HSE06 on r2SCAN geometries run on HfO2, O primary knock-on atom (PKA), monoclinic baddeleyite structure, axes a < b < c, β = 99°, bonded to 4 Hf, 192-atom cell at 0 K, kicked along [-0.2 -0.29 -1], 33° from pointing at a bonded neighbour, on a line that passes 0.9 Å from the O atom 2.5 Å ahead, one trajectory after a recoil of 42.8 eV (remark: not checked against measurements) finished: excess potential energy ΔE_pot over the pristine lattice at the trajectory's highest-energy snapshot = 31.09 eV